[rev-vdW-DF2] ordered W0.5Mo0.5SSe [#187]: compression modulus = 55 GPa
[PBEsol] ordered MgSn0.25Ge0.25Si0.5N2 [#1]: static dielectric constant ε0 = 9.4
[PBEsol] rocksalt gadolinium(III) nitride(110) surface, 5.2 Å slab: work function Φ = 2.57 eV
[PBE] LiBeAs(100) surface [#129], 7.5 Å slab: γ_surf = 0.58 J m⁻²
[HSE06@PBE] corundum-type In2O3 [R-3c], (0001) surface, 12.1 Å film: electron affinity (EA) = 4.67 eV; vs lab value: In2O3 (Ia-3): electron affinity 4.5 eV
[PBE] thortveitite-type cadmium pyrovanadate(110) surface, 16.6 Å slab: γ_surf = 0.35 J m⁻²
[r2SCAN+rVV10] BiSbSeTe2 [#11]: theoretical smallest direct gap = 0.342 eV
[PET-MAD-S 1.6 (machine-learned potential)] Ti8C5 [#166], phosphorus substitutional on carbon (P(C)) (site 2 of 3), sublattice concentration 1/10: energy of substitution = 0.37 eV